compound & case & method & remark & result \\
\hline
the reaction CH3CH2I* → CH2CH2I* + H* on Rh(111) precovered with 1.9 (Cp) per nm² & 1.57 nm² cell & RPBE//rev-vdW-DF2 & only an estimate, as no saddle converged; further bonds break past the saddle; the reactant is unbound in this method, so this means little & transition-state energy relative to the adsorbed reactant 1.09 eV \\
decomposition of surface-bound RuCl4 to surface-bound RuCl3 and Cl on Ru(0001) with 15.7 coadsorbed Zn atoms per nm² & 1.02 nm² cell & rev-vdW-DF2 & this method missed its lab check on clean surfaces' barriers & transition-state energy relative to the adsorbed reactant 0.65 eV; transition-state energy relative to the gas-phase reactant -3.14 eV; transition-state energy relative to that on the clean surface, both referenced to the gas phase 2.77 eV \\
reaction AlH2(EtCp)* → AlH2* + (EtCp)* on Al/Ru-terminated RuAl(110) & - & r²SCAN+rVV10//rev-vdW-DF2 & the same calculation in rev-vdW-DF2 missed its lab check; an adsorbate's ring lies on the surface, and has nearly left its metal; close to its periodic image, so may depend on the cell's size; the barrier may be too low, as DFT didn't follow the whole path; the slab's lower magnetic state isn't used & transition-state energy relative to the adsorbed reactant 1.16 eV \\
Ti(C6H6)2(ads) → Ti(C6H6)(ads) + C6H6(ads) on Si-terminated TiSi2(111) (C54 phase) precovered with 8.8×10¹⁴ Cl atoms/cm² & 1.82 nm² cell & optB88-vdW//rev-vdW-DF2 & the same calculation in rev-vdW-DF2 missed its lab check on clean surfaces' barriers; the surface itself rearranges; an adsorbed state may be short-lived; the layer has a lower arrangement that the search missed; the barrier may be far too high, as the path may not begin at the reactant's lowest pose; the layer rearranges into a higher form than its reference, and a lower one may exist; may include a further rebuilding of the surface; DFT didn't follow the whole path & transition-state energy relative to the adsorbed reactant 0.20 eV \\
the reaction CHCCH* → CHC* + CH* on Ni/Si-terminated NiSi(111) precovered with 13.0 O per nm² & 1.16 nm² cell & r²SCAN+rVV10//rev-vdW-DF2 & the same calculation in rev-vdW-DF2 missed its lab check on clean surfaces' barriers; the surface itself rearranges; the layer rearranges into a lower form than its reference; the layer has a lower arrangement that the search missed; the barrier may be too high, as the path starts above the reactants' lowest state; counts from the reactant's rearranged layer; the top may be too high, as its layer is in a higher form than the reactant's; may include a further rebuilding of the surface & transition-state energy relative to the adsorbed reactant 2.47 eV \\
CH2CH2N(CH2)CH2(ads) → CH2CH2NCH2(ads) + CH2(ads) on Ni2Al3(10-11) with Al termination & - & RPBE//rev-vdW-DF2 & - & transition-state energy relative to the adsorbed reactant 1.50 eV \\
decomposition of surface-bound CH3OH to surface-bound CH2OH and H on Mo(110) with 8.0 coadsorbed O atoms per nm² & 1.12 nm² cell & r²SCAN+rVV10//rev-vdW-DF2 & the same calculation in rev-vdW-DF2 missed its lab check on clean surfaces' barriers & transition-state energy relative to the adsorbed reactant 1.12 eV; reverse barrier height, Eb,rev, from products at infinite separation on the surface 1.16 eV; transition-state energy relative to that on the clean surface, both referenced to the gas phase 0.32 eV \\
the reaction H2* → 2 H* on Co/Si-terminated CoSi(100) precovered with 13.7 Si per nm² & 1.17 nm² cell & r²SCAN+rVV10//rev-vdW-DF2 & the same calculation in rev-vdW-DF2 missed its lab check on clean surfaces' barriers; the slab's lower magnetic state isn't used & transition-state energy relative to the adsorbed reactant 0.59 eV; reverse barrier height, Eb,rev, from products at infinite separation on the surface 1.63 eV; transition-state energy relative to the gas-phase reactant 0.54 eV \\